a-InGaZnO4 at a low density of 5.53 g/cm³, O atom (bonded to 2 Ga and 2 Zn at 1.86 to 2.24 Å), no defects, quench #6 | LAK on r2SCAN geometries (remark: such values missed their lab check; a learned potential made the glass) | nuclear quadrupole coupling constant C_Q of ¹⁷O -1.99 MHz